First-principles data

Task: estimate the r2SCAN+D4 result for InGaAlTe3 (Cm) (remark: doubtful: it includes the strain energy of another functional's geometry).
Answer: mixing enthalpy with respect to C2/m Ga2AlTe3 and C2/m In2AlTe3 8.893 meV atom⁻¹